First-principles data

DFT-HSE06 gives AgLaY in Cmcm a near-Fermi-level density of states (DOS, window half-width ≈ 0.2 eV) of 0.876 states/eV per atom.